Simulation summary

| Crystal | Case | Theory | Remark | Result |
|---|---|---|---|---|
| homogeneous gas reaction MoO2F2 + N2H4 → MoO(NH2NH)(OH)F2 (addition route) | - | PW6B95-D3(BJ)//ωB97X-D3(BJ) | not checked against measurements | ΔH‡(298 K) relative to separated reactants on the singlet surface 51.7 kJ mol⁻¹ |
| the gas-phase protolysis Ru(CH3)Cp(CO)2 + N2H4 → Ru(NH2NH)Cp(CO)2 + CH4 | - | PW6B95-D3(BJ)//ωB97X-D3(BJ) | the same calculation in ωB97M-V missed its lab check on activation energies | ΔH‡(298 K) relative to separated reactants on the singlet surface 178.0 kJ mol⁻¹ |
| gas-phase reaction Ti(NHtBu)(OMe)3 → Ti(NH2)(OMe)3 + Me2C=CH2 | - | CCSD(T)//PBE0-D3(BJ) | not checked against measurements | enthalpy of activation at 298 K (one step) 288.3 kJ mol⁻¹ |
| the gas-phase reaction TiCl3(NEtMe) → TiHCl3 + MeN=CHMe | - | r2SCAN-D4//PBE0-D3(BJ) | not checked against measurements; the saddle lies below the separated products | enthalpy of activation at 298 K (one step) 203.7 kJ mol⁻¹ |
| gas-phase reaction Ti(C5Me5)(OMe)3 + NH3 → Ti(C5Me5)(NH2)(OMe)2 + MeOH | - | ωB97M(2)//PBE0-D3(BJ) | not checked against measurements; the saddle lies below the separated products; the barrier from the reactants' complex may be much higher | single-step enthalpy barrier at 298 K from separated reactants 55.9 kJ mol⁻¹ |
| gas-phase reaction AsH2(tBu) + NH3 → AsH2(NH2) + isobutane | - | ωB97M-V//PBE0-D3(BJ) | not checked against measurements; the barrier from the reactants' complex may be much higher | single-step enthalpy barrier at 298 K from separated reactants 268.3 kJ mol⁻¹; Δ‡G (one step, 298 K, 1 bar, from separated reactants) 311 kJ mol⁻¹; Δ‡G (one step, 500 K, 1 bar, from separated reactants) 341 kJ mol⁻¹; Δ‡G (one step, 700 K, 1 bar, from separated reactants) 371 kJ mol⁻¹ |
| gas-phase reaction SiH3CH2CHCH2 → CH3CHCH2 + SiH2 | - | rev-vdW-DF2//PBE0-D3(BJ) | the same calculation in ωB97M-V missed its lab check on main-group barriers | activation enthalpy at 298 K (one step) 244.4 kJ mol⁻¹ |
| gas-phase ligand exchange Si(CH3)3(N(CH3)2) + AlCl3 → SiCl(CH3)3 + Al(N(CH3)2)Cl2 | - | ωB97M-V//ωB97X-D3(BJ) | not checked against measurements; the saddle lies below the separated products | ΔH‡(298 K) relative to separated reactants on the singlet surface -14.9 kJ mol⁻¹ |
| gas-phase reaction GeEt4 → GeHEt3 + C2H4 | - | CCSD(T)//PBE0-D3(BJ) | not checked against measurements | enthalpy of activation at 298 K (one step) 380.7 kJ mol⁻¹ |
| gas-phase reaction Si(OH)(OtBu)3 + NH3 → Si(NH2)(OH)(OtBu)2 + tBuOH | - | r2SCAN-D4//PBE0-D3(BJ) | not checked against measurements; the barrier from the reactants' complex may be much higher | single-step enthalpy barrier at 298 K from separated reactants 119.1 kJ mol⁻¹ |
| the gas-phase reaction SnCl3(NEt2) → SnCl3(NHEt) + C2H4 | - | CCSD(T)//PBE0-D3(BJ) | not checked against measurements | enthalpy of activation at 298 K (one step) 272.1 kJ mol⁻¹ |
| the gas-phase reaction WCp2H2 + H2O → WCpH2(OH) + CpH | - | ωB97M-V//PBE0-D3(BJ) | not checked against measurements; the barrier from the reactants' complex may be much higher | single-step enthalpy barrier at 298 K from separated reactants 179.4 kJ mol⁻¹; Δ‡G (one step, 298 K, 1 bar, from separated reactants) 225 kJ mol⁻¹; Δ‡G (one step, 500 K, 1 bar, from separated reactants) 256 kJ mol⁻¹; Δ‡G (one step, 700 K, 1 bar, from separated reactants) 286 kJ mol⁻¹ |
| gas-phase ligand-exchange reaction SiHCl3 + Zn(C2H5)2 → SiHCl2CH2CH3 + Zn(C2H5)Cl | - | ωB97M-V//ωB97X-D3(BJ) | not checked against measurements | ΔH‡(298 K) relative to separated reactants on the singlet surface 66.5 kJ mol⁻¹ |
| gas-phase reaction Zn(OEt)2 → Zn(OH)(OEt) + C2H4 | - | PBE0-D3(BJ) | not checked against measurements | enthalpy of activation at 298 K (one step) 244.1 kJ mol⁻¹; entropy of activation at 298 K and 1 bar (one step) 11 J/(mol K) |
| gas-phase reaction Zr(CH3O)(MeCp)2(CH3) → Zr(cyclo[C(CH2)CHCHCHCH])(MeCp)(CH3) + CH3OH | - | rev-vdW-DF2//PBE0-D3(BJ) | the same calculation in ωB97M-V missed its lab check on main-group barriers; the saddle lies below the separated products | activation enthalpy at 298 K (one step) 167.6 kJ mol⁻¹ |
| gas-phase reaction TaF5 + NH3 → TaF4(NH2) + HF | - | ωB97M(2)//PBE0-D3(BJ) | not checked against measurements; the saddle lies below the separated products; the barrier from the reactants' complex may be much higher | single-step enthalpy barrier at 298 K from separated reactants 41.8 kJ mol⁻¹ |
| gas-phase reaction Ti(vinyl)(OMe)3 → TiH(OMe)3 + C2H2 | - | ωB97M-V//PBE0-D3(BJ) | not checked against measurements | enthalpy of activation at 298 K (one step) 201.3 kJ mol⁻¹; Gibbs free energy of activation at 298 K and 1 bar (one step) 204 kJ mol⁻¹; Gibbs free energy of activation at 500 K and 1 bar (one step) 204 kJ mol⁻¹; Gibbs free energy of activation at 700 K and 1 bar (one step) 202 kJ mol⁻¹ |
| the gas-phase reaction GeCl3(NHiPr) → GeCl3(NH2) + propene | - | PBE0-D3(BJ) | not checked against measurements | enthalpy of activation at 298 K (one step) 274.0 kJ mol⁻¹; entropy of activation at 298 K and 1 bar (one step) 4 J/(mol K) |
| gas-phase reaction Si(nPr)Cl3 + HF → Si(nPr)FCl2 + HCl | - | ωB97M(2)//PBE0-D3(BJ) | not checked against measurements; the barrier from the reactants' complex may be much higher | single-step enthalpy barrier at 298 K from separated reactants 120.8 kJ mol⁻¹ |
| gas-phase reaction HfCl4 + SiH3NHSiH3 → Hf(N(SiH3)2)Cl3 + HCl | second reactant: a molecular model of an imide bridge; surface modeled: silicon nitride | PBE0-D3(BJ)//ωB97X-D3(BJ) | not checked against measurements; the saddle lies below the separated products; another of the model's groups binds in the highest saddle, which may lie too low | ΔH‡(298 K) relative to separated reactants on the singlet surface 54.1 kJ mol⁻¹ |
| gas-phase reaction Bi(NEt2)3 + NH3 → Bi(NH2)(NEt2)2 + HNEt2 | - | PBE0-D3(BJ) | not checked against measurements; the barrier from the reactants' complex may be much higher | single-step enthalpy barrier at 298 K from separated reactants 45.0 kJ mol⁻¹; ΔS^‡ of the elementary step at 298 K and 1 bar, vs. separated reactants -163 J/(mol K) |
| homogeneous gas-phase protolytic reaction between SiCl4 and (CH3)3CNH2 producing SiCl3NHC(CH3)3 and HCl | - | PW6B95-D3(BJ)//ωB97X-D3(BJ) | the same calculation in ωB97M-V missed its lab check on activation energies | ΔH‡(298 K) relative to separated reactants on the singlet surface 51.9 kJ mol⁻¹ |
| the gas-phase reaction SnMe3(NEtMe) → SnMe3(NHMe) + C2H4 | - | PBE0-D3(BJ) | not checked against measurements | enthalpy of activation at 298 K (one step) 242.2 kJ mol⁻¹; entropy of activation at 298 K and 1 bar (one step) 8 J/(mol K) |
| gas-phase reaction CoCp(CO)2 + Si(OH)4 → Co(OSi(OH)3)(CO)2 + CpH | second reactant: a molecular model of a silanol, in a model with no Si-H; surface modeled: silica | r2SCAN-D4//ωB97X-D3(BJ) | not checked against measurements; the saddle lies below the separated products | enthalpy of activation at 298 K (triplet pathway, from separated reactants) 115.4 kJ mol⁻¹ |